{"compound": "Cu2HPS4", "space_group": "P1", "method": "SG4", "bulk elastic modulus [GPa]": 50}
{"compound": "NaLiInGaS4", "space_group": "I-4", "method": "DFT (r2SCAN)", "bulk elastic modulus [GPa]": 41}
{"compound": "AlPdAg7", "space_group": "Imm2", "method": "EAM (force field)", "bulk elastic modulus [GPa]": 104}
{"compound": "ordered CdAs1.75P0.25", "space_group": "P1", "method": "SevenNet-l3i5 (machine-learned potential)", "bulk elastic modulus [GPa]": 45}
{"compound": "GaAl2Ni6Y6", "space_group": "Immm", "method": "PET-OMat-S (machine-learned potential)", "bulk elastic modulus [GPa]": 89}
{"compound": "Sr5Se4Te", "space_group": "I4/m", "method": "MACE-MPA-0 (machine-learned potential)", "bulk elastic modulus [GPa]": 39}
{"compound": "Pd7ZrAs2", "space_group": "I4/mmm", "method": "DFT (PBEsol)", "bulk elastic modulus [GPa]": 171}
{"compound": "NiCoIr10", "space_group": "Cm", "method": "PET-OMat-S (machine-learned potential)", "bulk elastic modulus [GPa]": 301}
{"compound": "Ni3CoFe2", "space_group": "P-3m1", "method": "MACE-MPA-0 (machine-learned potential)", "bulk elastic modulus [GPa]": 186}
{"compound": "W3V3Ge2", "space_group": "R32", "method": "DFT (PBEsol)", "bulk elastic modulus [GPa]": 246}
{"compound": "Al6NiRh3", "space_group": "P3m1", "method": "PET-OMat-S (machine-learned potential)", "bulk elastic modulus [GPa]": 140}
{"compound": "Ni2PtCo3FeMn", "space_group": "P2/m", "method": "PET-OMat-S (machine-learned potential)", "bulk elastic modulus [GPa]": 177}
{"compound": "Ni6Rh3VTa2", "space_group": "C2/m", "method": "DFT (r2SCAN)", "bulk elastic modulus [GPa]": 249}
{"compound": "HgLi2HF6", "space_group": "C2/m", "method": "PET-MAD-S 1.6 (machine-learned potential)", "bulk elastic modulus [GPa]": 51}
{"compound": "ordered Ag2HgSnSe1.5S2.5", "space_group": "P1", "method": "SevenNet-0 (machine-learned potential)", "bulk elastic modulus [GPa]": 44}
{"compound": "Ga4ZnMn5", "space_group": "P4/mmm", "method": "PET-OMat-S (machine-learned potential)", "bulk elastic modulus [GPa]": 92}